DFT results

Compound  Case  Theory  Shortest adsorbate-surface H(ads)···O(surf) contact (non-bonded) [Å]
pyridine adsorbed on α-cristobalite SiO2(101) with 4.9 Si-H per nm²  coverage 0.61 × 10¹⁴ cm⁻², molecular state  r2SCAN+rVV10  2.60